Within r²SCAN, an O atom (neighbours Zn at 1.93 Å (which has 3 O), Zn at 1.94 Å (4 O), Zn at 2.01 Å (4 O), Zn at 2.13 Å (4 O); 1.95 Å from the defect) at an O vacancy (charge +2; the missing O was bonded to 4 Zn; nearest metals Zn at 2.1 Å, Zn at 2.4 Å, Zn at 2.5 Å, Zn at 3.1 Å and Zn at 3.2 Å) in amorphous In-Zn-O with In:Zn = 1:5 (remark: not checked against measurements; a learned potential made the glass; includes a lasting rearrangement of the glass; without the cell's charged background, about 0.2 eV higher per unit of positive charge; with the core hole its sign may differ) is found to have an initial-state O 1s binding-energy shift (relative to its element's mean in the defect-free film) of 0.90 eV and an initial-state O 1s binding-energy shift (relative to the same atom without the defect) of 0.82 eV.